DFT results

## chalcopyrite GeMgP2, point defect Nb_Ge, 1 in 8
HSE06 results
remark: doubtful
calculated widest band gap in the vicinity of the Fermi level: 1.092 eV
measured: undoped GeMgP2 (sphalerite, F-43m): band gap 2.0 eV

## Br2ClRb(010) slab (space group Cm), 12.8 Å film
HSE06 results
calculated min. direct gap: 3.374 eV

## Al2Ga3InP6 (space group C222), point defect B_Al, 1 in 4
HSE06 results
calculated widest band gap in the vicinity of the Fermi level: 1.991 eV
calculated HOMO-LUMO energy gap ΔE_HL: 1.991 eV

## ordered InP0.5Sb0.5 (space group P-1), point defect Ge_P (6-fold site), 1 in 9
PBEsol results
unit-cell parameter a: 3.995 Å
b-axis lattice constant: 7.745 Å
c-axis length: 10.45 Å
average of the 6 shortest interatomic distances from the doping site: 2.802 Å
volumetric strain based on volume per atom: 1.012 %

## AuInTe3Zr (space group Cmcm)
r2SCAN results
electronic density of states near the Fermi level (within about 0.4 eV): 0.189 states/eV per atom

## Ca4Ag3Ge (space group R-3m), Bi substituting for Ge, 1 in 4
HSE06 results
electronic density of states near the Fermi level (within about 0.4 eV): 0.388 states/eV per atom

## BaCoO6Os(11-20) slab (space group P312), 5.1 Å film
HSE06 results
highest spin moment of any atom: 2.789 μ_B

## B1 lead telluride, substitutional Er on the Pb site, 1 out of 16
PBEsol results
remark: doubtful
total spin magnetic moment of the cell: 2.435 μ_B
highest spin moment of any atom: 2.395 μ_B

## Al3Ti8 (space group C2/m), point defect In_Al (next to 12 Ti), 1 in 9
HISS results
electronic density of states near the Fermi level (within about 0.4 eV): 0.550 states/eV per atom

## InMnTi2 (space group P4/mmm), point defect Tl_In, 1 in 8
v2-sregTM results
electronic density of states near the Fermi level (within about 0.4 eV): 0.572 states/eV per atom

## Au5InY4(110) slab (space group P4/mmm), 10.0 Å film
PBEsol results
electronic density of states near the Fermi level (within about 0.2 eV): 0.716 states/eV per atom

## MoN (space group P31c), Hf substituting for Mo (site 1 of 2), 1 in 24
r2SCAN results
electronic density of states near the Fermi level (within about 0.4 eV): 0.382 states/eV per atom

## AuInBi (space group P63mc), (11-20) surface, 4.5 Å film
rMS-RPBEl results
calculated band gap E_g: 0.0 eV

## NTi2 (space group P-3m1), point defect Se_N, 1 in 9
LDA results
remark: doubtful: it includes the strain energy of another functional's geometry
energy of substitution: 4.6 eV

## BBe2FO3 (space group R-3c), point defect N_O, 1 in 18
PBEsol results
total spin magnetic moment of the cell: 1 μ_B
highest spin moment of any atom: 0.465 μ_B

## ScCr2Te4 (space group C2/m), (010) surface, 9.9 Å film
HSE06 results
highest spin moment of any atom: 3.775 μ_B

## FeNi2InC (space group P4/mmm), neutral In vacancy, 30-atom cell, from the pure elements
r2SCAN results
remark: not the ground state
formation energy: 2.4 eV

## CsCu4S3 (space group P4/mmm)
HSEsol results
electronic density of states near the Fermi level (within about 0.4 eV): 0.338 states/eV per atom

## Cr3Ru (space group P4/mmm), (110) surface, 4.0 Å film
PBEsol results
remark: doubtful
E_vac − E_F: 4.8 eV

## Ge2La3Ni3, film with its surfaces parallel to the (001) planes, about 8 Å thick (on the ordered crystal's own axes), with Sc for the outermost La
BLYP results
electronic density of states near the Fermi level (within about 0.2 eV): 1.320 states/eV per atom

## TiMn2S6 (space group P-3m1), Cl substituting for S (site 2 of 3), 1 in 24
optB88-vdW+U results
electronic density of states near the Fermi level (within about 0.4 eV): 0.284 states/eV per atom
spin polarization near E_F: 61.39 %
total spin magnetic moment of the cell: 25.03 μ_B
highest spin moment of any atom: 3.775 μ_B

## CaLa2SnO6 (space group R-3), Ta substituting for Sn, 1 in 4
PBEsol results
total spin magnetic moment of the cell: 1 μ_B
highest spin moment of any atom: 0.236 μ_B

## HfPdAgIn (space group F-43m)
r2SCAN results
electronic density of states near the Fermi level (within about 0.2 eV): 0.361 states/eV per atom
Fermi-surface average of v_F: 5.716 10⁵ m/s

## ordered Cd0.5Hg0.5S0.25Te0.75 (space group R3m), point defect As_S, 1 in 4
HSE06 results
calculated widest band gap in the vicinity of the Fermi level: 0.329 eV
calculated HOMO-LUMO energy gap ΔE_HL: 0.000 eV

## L12 Mn3Pt, point defect Sn_Pt, 25% Sn
PBEsol results
electronic density of states near the Fermi level (within about 0.4 eV): 1.358 states/eV per atom
spin polarization near E_F: 14.95 %
total spin magnetic moment of the cell: 9.473 μ_B
highest spin moment of any atom: 0.800 μ_B

## HfPdCuSi2 (space group I-4m2), (100) surface, 3.8 Å film
LDA results
remark: doubtful: it includes the strain energy of another functional's geometry
surface energy per unit area: 2.3 J/m2

## Al3Ga2InP6(100) slab (space group C2), 17.6 Å film
HSE06 results
mean NN distance: 2.366 Å
film thickness t from the outermost nuclear positions: 16.31 Å
minimum distance between any two atoms: 2.328 Å

## Cr3Si-type Nb3Si, point defect Ga_Si, 1 in 8
HSE06 results
electronic density of states near the Fermi level (within about 0.4 eV): 0.863 states/eV per atom

## Cs2Y2S3Te (space group P3m1), (11-20) surface, 10.3 Å film
HISS+SOC results
calculated min. direct gap: 2.571 eV

## Cs2CaCl2I2 (space group I4/mmm), (100) surface, 5.4 Å film
HSE03 results
remark: doubtful: it includes the strain energy of another functional's geometry
surface energy per unit area: 0.2 J/m2

## AuBiSr (space group F-43m)
GAM results
electronic density of states near the Fermi level (within about 0.4 eV): 0.189 states/eV per atom

## TiAuCu2 (space group Fm-3m)
PET-OMat-S (machine-learned potential) results
average volume per atom: 14 Å^3/atom